First-principles data

- reaction HCOOH* → HCO* + OH* on Rh(211) precovered with 1.7 (Cp) per nm², supercell area of 1.78 nm²: rev-vdW-DF2 (remark: this method missed its lab check on clean surfaces' barriers; the search may have missed a lower arrangement of the layer; the clean surface's cell may differ in width) TS energy shift, covered minus clean surface, gas-referenced -0.01 eV
- reaction Ru(acac)2(CO)₂* → Ru(acac)(CO)₂* + acac* on Ru(0001) precovered with 5.0 H per nm², 1.59 nm² cell, acac: acetylacetonate: rev-vdW-DF2 (remark: this method missed its lab check on clean surfaces' barriers; the search may have missed a lower arrangement of the layer; DFT didn't follow the whole path; the clean surface's value is doubtful) TS energy shift, covered minus clean surface, gas-referenced 0.17 eV
- reaction Co(iPr-amd)2* → Co(CH3CH(CH3)NC(CH3)NC(CH3)CH3)(iPr-amd)* + H* on Co/Si-terminated CoSi(100) precovered with 3.8 I per nm², 1.56 nm² cell, iPr-amd: N,N'-diisopropylacetamidinate: r2SCAN+rVV10//rev-vdW-DF2 (remark: the same calculation in rev-vdW-DF2 missed its lab check on clean surfaces' barriers; the energy of spin polarization is rev-vdW-DF2's; the program warned about an electronic state; the search may have missed a lower arrangement of the layer; the slab's lower magnetic state isn't used; may be off by tenths of an eV, from the treatment of spin; may be bound too weakly, as this method favours another spin; it binds differently on the clean surface) TS energy shift, covered minus clean surface, gas-referenced 2.25 eV
- SiH₂I₂(ads) → SiH₂I(ads) + I(ads) on C54 TiSi₂(111) (Si termination, C₆H₆ precoverage 1.7 nm⁻²), supercell area of 1.82 nm²: optB88-vdW//rev-vdW-DF2 (remark: the same calculation in rev-vdW-DF2 missed its lab check on clean surfaces' barriers; the saddle has no imaginary mode on a rigid slab; the clean surface was searched harder than the layer; the clean surface's value is doubtful; the clean surface's cell may differ in width) TS energy shift, covered minus clean surface, gas-referenced -1.17 eV
- the reaction H2O* + Br* → HBr* + OH* on Mo(321) precovered with 6.3 Br per nm², 1.11 nm² cell: r2SCAN+rVV10//rev-vdW-DF2 (remark: the same calculation in rev-vdW-DF2 missed its lab check on clean surfaces' barriers; the saddle has no imaginary mode on a rigid slab; the saddle is mainly another motion than the bond's breaking; it binds differently on the clean surface) TS energy shift, covered minus clean surface, gas-referenced 0.98 eV
- Ir(hfac)(CO)₂* → Ir(hfac)(CO)* + CO* step on an iridium(211) surface precovered with 4.4 aluminum atoms per nm², 1.82 nm² cell, hfac: hexafluoroacetylacetonate: optB88-vdW//rev-vdW-DF2 (remark: the same calculation in rev-vdW-DF2 missed its lab check on clean surfaces' barriers; the clean surface's value is doubtful) TS energy shift, covered minus clean surface, gas-referenced -1.22 eV
- reaction Al(CH3CH(CH2)CH3)3* → Al(CH3CH(CH2)CH3)2* + CH3CH(CH2)CH3* on Al/Sc-terminated Al3Sc(111) precovered with 2.5 (Cp) per nm², supercell area of 2.03 nm²: RPBE//rev-vdW-DF2 (remark: the surface itself rearranges; it binds differently on the clean surface) TS energy shift, covered minus clean surface, gas-referenced 1.65 eV
- reaction CoCp(CO)2* → CoCp(CO)* + CO* on Si-terminated CoSi2(111) precovered with 8.1 H per nm², supercell area of 1.49 nm²: r2SCAN+rVV10//rev-vdW-DF2 (remark: the same calculation in rev-vdW-DF2 missed its lab check on clean surfaces' barriers; the layer has a lower arrangement that the search missed; it binds differently on the clean surface) TS energy shift, covered minus clean surface, gas-referenced 0.01 eV
- SiHCl₃* → SiCl₃* + H* on Ni/Si-terminated NiSi(111) with 1.9 Me-amd per nm², 1.54 nm² cell, Me-amd: N,N'-dimethylacetamidinate: r2SCAN+rVV10//rev-vdW-DF2 (remark: the same calculation in rev-vdW-DF2 missed its lab check on clean surfaces' barriers; the layer rearranges into a higher form than its reference, and a lower one may exist; the search may have missed a lower arrangement of the layer; the clean surface's cell may differ in width) TS energy shift, covered minus clean surface, gas-referenced 0.15 eV
- surface reaction CH₃C(O)CHC(CH₂)O* → CH₃C(O)CHCCH₂* + O* over IrSi(011), Si-terminated, axes b < a < c, with a preadsorbed Si density of 15.3 per nm², supercell area of 1.57 nm²: rev-vdW-DF2 (remark: this method missed its lab check on clean surfaces' barriers; the barrier may be too high, as the path starts above the reactants' lowest state; the surface itself rearranges; the layer is metastable) TS energy shift, covered minus clean surface, gas-referenced -0.33 eV
- SiH₂I₂* dissociating into SiHI₂* and H* on Ru/Si-terminated RuSi (CsCl type) (110) precovered with 3.1 PF₃ per square nanometre, supercell area of 0.97 nm²: optB88-vdW//rev-vdW-DF2 (remark: the same calculation in rev-vdW-DF2 missed its lab check on clean surfaces' barriers; the clean surface's value is doubtful) TS energy shift, covered minus clean surface, gas-referenced 0.71 eV
- surface reaction SiCl₄* → SiCl₃* + Cl* on nickel-terminated δ-Ni₂Si(100) (axes b < a < c) precovered with 13.4 silicon atoms/nm², supercell area of 1.05 nm²: rev-vdW-DF2 (remark: this method missed its lab check on clean surfaces' barriers; the saddle is mainly another motion than the bond's breaking; it binds differently on the clean surface; the clean surface's value is doubtful) TS energy shift, covered minus clean surface, gas-referenced 0.61 eV
- the reaction H2* + Cl* → HCl* + H* on Al-terminated γ-TiAl(110) precovered with 11.0 Cl per nm², 1.37 nm² cell: r2SCAN+rVV10//rev-vdW-DF2 (remark: the same calculation in rev-vdW-DF2 missed its lab check on clean surfaces' barriers; the layer has a lower arrangement that the search missed; the barrier may be too high, as the path starts above the reactants' lowest state; the surface itself rearranges; the layer rearranges into a lower form than its reference; may include a further rebuilding of the surface; the layer is metastable; the slab's lower magnetic state isn't used) TS energy shift, covered minus clean surface, gas-referenced 1.08 eV
- reaction SiH3N(CH3)2* → SiH2N(CH3)2* + H* on Si-terminated tetragonal MoSi2(112) precovered with 3.6 (Cp) per nm², supercell area of 1.65 nm²: RPBE//rev-vdW-DF2 (remark: the layer rearranges into a higher form than its reference, and a lower one may exist; the search may have missed a lower arrangement of the layer; it binds differently on the clean surface; the clean surface's cell may differ in width) TS energy shift, covered minus clean surface, gas-referenced 2.11 eV
- reaction Ni(EtCp)2* → Ni(EtCp)* + (EtCp)* on Al/Ni-terminated NiAl(110) precovered with 4.9 C2H5 per nm², supercell area of 1.64 nm²: r2SCAN+rVV10//rev-vdW-DF2 (remark: the same calculation in rev-vdW-DF2 missed its lab check on clean surfaces' barriers; only an estimate, as no saddle converged; the clean surface's value is doubtful) TS energy shift, covered minus clean surface, gas-referenced 1.12 eV
- reaction PtCl2(CO)2* → PtCl2(CO)* + CO* on Si-terminated PtSi(011) (axes b < a < c) precovered with 3.8 CH3 per nm², supercell area of 1.58 nm²: r2SCAN+rVV10//rev-vdW-DF2 (remark: the same calculation in rev-vdW-DF2 missed its lab check on clean surfaces' barriers; only an estimate, as no saddle converged; the clean surface's value is doubtful; further bonds break past the saddle) TS energy shift, covered minus clean surface, gas-referenced 0.08 eV